Compound & Symmetry & Case & Functional & Maximum directional κ$_{lat}$ at room temperature from the phonon BTE with PBEsol force constants [W/mK] & κ$_l$,avg (300 K, isotopically pure, BTE, PBEsol) [W/mK] & PBEsol-BTE ratio of four-phonon to total scattering for heat-transporting modes at room temperature [%] & Λ$_{50}$ (PBEsol phonon BTE, 300 K) [nm] & κ$_L$ along a at room temperature (PBEsol, phonon BTE) [W/mK] & κ$_L$ along b at room temperature (BTE, PBEsol) [W/mK] \\
\hline
cubic CePd6O8 & Fm-3m & temperature: 300 & DFT-PBEsol & 31.84 & 35.61 & 5.7 & 158.7 & 31.84 & 31.84 \\
Na$_2$ZnSn$_4$Ge & Cc, no. 9 & temperature: 300 & DFT-PBEsol & 0.82 & 0.78 & 18.0 & 29.7 & 0.82 & 0.80 \\
ZrNiGe half-Heusler & - & temperature: 300 & DFT-PBEsol & 20.93 & 24.27 & 5.1 & 46.6 & 20.93 & 20.93 \\